Simulation summary

cubic Ir (Fm-3m), cleavage through a sheet of P on Ir sites in the (111) plane, 3.91 P atoms/nm² (1 per 4 primitive surface cells), charge-neutral supercell, cleaved between atomic layers 2.22 Å apart by r2SCAN+rVV10 on r2SCAN geometries (remark: the same calculation in r2SCAN missed its lab check) => relaxed ΔW_sep per P atom (bulk-to-surface E_seg, negative if embrittling) -1.50 eV, relative change in relaxed cleavage energy compared with the pristine crystal -15.9 %
OH-terminated α-cristobalite SiO2(101) with 4.9 single Si-OH groups per nm², band of the O-H stretch of weakly hydrogen-bonded OH bonded to Si (the higher in wavenumber of 2 such; one mode per cell) at the reacting site before the step Hf-O-H* + TiCl4 → Hf-O-TiCl3* + HCl (earlier: HfCl4 binds at O-H and loses Cl as HCl, then H2O replaces the grafted group's Cl with OH, releasing HCl (three times)), computational cell 1.6 nm² in area by r2SCAN+rVV10 (remark: such values missed their lab check in r2SCAN+rVV10; rough for a hydrogen-bonded group) => anharmonic wavenumber estimated from a Morse potential 3586 cm-1